Calculated properties

## Mo2Zr2Se3Te5, 2D sheet
PBE+D3(BJ) results
remark: doubtful
E_vac − E_F: 4.59 eV

## SnCdSeTe, 2D sheet
DFT (LDA) results
remark: doubtful
E_vac − E_F: 4.71 eV

## ReSTe, 2D sheet
WC results
remark: doubtful
E_vac − E_F: 3.85 eV

## Ga2Se2Te, 2D sheet, lattice parameters set to Sb2Se2Te values
DFT-r2SCAN results
remark: doubtful
E_vac − E_F: 6.19 eV